Simulation summary

Compound, System, Theory, Remark, Result
α-quartz SiO2(10-10) with 7.6 vicinal ≡Si-OH per nm², "Cl atom (bonded to Al; accepting an H bond from O) of intact adsorbed AlMe2Cl, surface coverage 0.76 nm⁻²", r2SCAN+rVV10, -, internuclear distance of the chlorine-aluminum bond 2.20 Å; acceptor···H separation in the H bond accepted from O–H 2.08 Å; perpendicular height above the outermost heavy atom of the adsorbate-free substrate 2.3 Å
"bare diamond(100), with symmetric dimers (2×1)", "Cl atom (in CH2AlCl; bonded to Al) of reacted AlMe2Cl (split into CH2AlCl (on C), CH3 (on C) and H (on C)), coverage 0.99 per nm²", r2SCAN+rVV10, other products may be lower, internuclear distance of the chlorine-aluminum bond 2.08 Å; perpendicular height above the outermost heavy atom of the adsorbate-free substrate 3.5 Å
"hydroxylated β-Ga2O3(010), with 5.8 terminal OH and 5.8 bridging OH per nm²", "Cl atom (in AlCl2; bonded to Al, and to Ga of the surface; accepting an H bond from O) of the adsorbed product of the step O-H* + AlCl3 → O-AlCl2* + HCl, coverage 0.73 per nm²", r2SCAN+rVV10, the product may have lower forms, internuclear distance of the chlorine-aluminum bond 2.30 Å; interatomic distance of the Cl-Ga bond (adsorbate to substrate) 2.55 Å; acceptor···H separation in the H bond accepted from O–H 2.43 Å; perpendicular height above the outermost heavy atom of the adsorbate-free substrate 0.2 Å